Simulation summary

* F_i in a-InGaZnO₄ (quench rate 3 K/ps), mean over sites, E_F = E_c, versus ½F₂: HSE06 (relaxed in HSE06) (remark: a learned potential made the glass; not checked against measurements) formation energy (charge -1) -3.02 eV
* Ru(C6H6)(chd) adsorbed on Ru(0001) precovered with 7.5 NH per nm², 1.59 nm² cell, chd: 1,3-cyclohexadiene: rev-vdW-DF2 (remark: this method missed its lab check on clean surfaces) adsorption energy (negative if bound) -0.84 eV
* Mo(110), with half a layer of O in threefold hollows (2×1), after adsorbing 14.3 Cl per nm², 1.12 nm² cell: r²SCAN+rVV10 (remark: a rebuilt layer, which a real surface needn't reach; from a provisional projection) mean ICOHP of the intact back bonds to Mo, O before the modification (surface Mo bonded to 1 Cl of the added atoms) -2.35 eV, mean ICOHP of the intact back bonds to Mo, O after the modification (surface Mo bonded to 1 Cl of the added atoms) -2.29 eV
* scandium-doped wurtzite AlN (25% of cation sites) with dopants filling consecutive basal planes in turn, Al₃₆Sc₁₂N₄₈ cell relaxed to zero stress, spatially uniform P reversal passing through the layered hexagonal configuration: r²SCAN+rVV10 (remark: not checked against measurements) switching barrier 149.9 meV per formula unit, energy of the reversed state relative to the start, with the dopants left in place -0.2 meV per formula unit
* tetragonal P42/nmc phase of Hf₀.₅Zr₀.₅O₂ with Si on 3.12% of the cation sublattice and charge-uncompensated vacancies on 1.56% of the O sublattice, stress-free, Zr₁₆Hf₁₅SiO₆₃ SQS supercell, one configuration: LDA (remark: not checked against measurements) mean optical permittivity 5.59
* dissociation of adsorbed HCN into adsorbed CH and adsorbed N on the N/Ti-terminated (100) surface of TiN: r²SCAN+rVV10//rev-vdW-DF2 (remark: the same calculation in rev-vdW-DF2 missed its lab check) activation barrier from the adsorbed reactant 2.65 eV, energy of the transition state relative to the gas-phase reactant 1.75 eV
* wurtzite GaN alloyed with Ca and Sn at 12.5% and 12.5% of the cation sites, respectively, stress-free, Ga₃₆Ca₆Sn₆N₄₈ SQS supercell, one configuration: r2SCAN (remark: not checked against measurements) longitudinal sound speed along c at open circuit 7.11 km/s
* metathesis reaction SiH₂I₂ + SiH₂Cl₂ → SiHClI₂ + SiH₃Cl in the gas phase: r²SCAN-D4//ωB97X-D3(BJ) (remark: not checked against measurements) reaction enthalpy at 298 K 6.2 kJ/mol
* rock-salt titanium carbide, Zn substitutional on Ti (Zn_Ti): r2SCAN (remark: not checked against measurements) relaxation volume 1.9 Å³, slope of the formation energy with tensile biaxial strain in the (001) plane -46 meV/%, slope of the formation energy with tensile strain under uniaxial stress along [100] -18 meV/%
* amorphous mixed oxide of indium, gallium and zinc in the atomic proportions 1:3:2, Zn atom (bonded to 4 O; 2.93 Å from the defect) at interstitial H (charge -1; as H on metal; nearest metals In at 1.8 Å, Zn at 2.2 Å, Zn at 2.9 Å, Zn at 2.9 Å and Ga at 3.1 Å): LAK on r²SCAN geometries (remark: such values missed their lab check; a learned potential made the glass; usually not the lowest form at this charge; includes a lasting rearrangement of the glass) quadrupole coupling C_Q of ⁶⁷Zn 19.1 MHz
* amorphous mixed oxide of indium, gallium and zinc in the atomic proportions 3:2:1, Zn atom (bonded to 5 O at 1.89 to 2.42 Å), quenched structure 1, no defects: r²SCAN with semicore states (remark: such values missed their lab check; a learned potential made the glass) quadrupole coupling C_Q of ⁶⁷Zn -24.2 MHz
* dissociation of adsorbed CH₃CNCH into adsorbed CH₂CNCH and H on Ir(111): rev-vdW-DF2 C-H distance in the transition state (breaking bond) 1.50 Å, magnitude of the transition state's imaginary frequency (rigid slab) 750 cm-1, net Bader charge on the adsorbate in the transition state -0.21 e, zero-point correction to the forward barrier -0.13 eV
* Ru in place of one Si atom 2.1 Å below the Ru/Si-terminated CsCl-type RuSi(110) surface: r²SCAN+rVV10 on rescaled rev-vdW-DF2 geometries (remark: the same calculation in rev-vdW-DF2 missed its lab check on pure metals) substitution energy (Ru taken from solid Ru, Si returned to solid Si) 2.78 eV, segregation energy (from the like site 4.2 Å deep, negative if this site is favored) -0.31 eV
* ZnMe2 adsorbed on α-cristobalite SiO2(101) with 4.9 single silanols per nm², 0.61 intact molecules per nm²: ωB97M-V//r²SCAN+rVV10 (remark: the same calculation in r2SCAN+rVV10 missed its lab check) adsorption energy (negative if bound) -0.54 eV
* hydroxylated w-ZnO(0001) with 5.6 bridging OH nm⁻², reaction O-H* + SiMe3(NMe2) → O-SiMe3* + HNMe2 (SiMe3(NMe2) = (dimethylamino)trimethylsilane), supercell area of 1.08 nm²: HSE06-D3(BJ)//r²SCAN+rVV10 (remark: not checked against measurements; the polar slab has an unscreened field) reaction energy (from the separated reactants to the adsorbed products) -1.63 eV, reaction energy (from the separated reactants to the separated products) -1.05 eV, reaction energy (from the separated reactants to the separated products, with the surface annealed) -1.12 eV, desorption energy of the gaseous product 0.58 eV
* the gas-phase reaction SbCl2(SH) → SbCl2 + SH: PBE0-D3(BJ) Sb-S distance to the leaving ligand in the reactant 2.407 Å, total Wiberg-Mayer bond order to the leaving ligand 0.99, relaxed force constant of the bond that breaks 187 N/m, Bader charge on the leaving ligand in the reactant -0.37 e, electronic dissociation energy to unrelaxed fragments 264 kJ/mol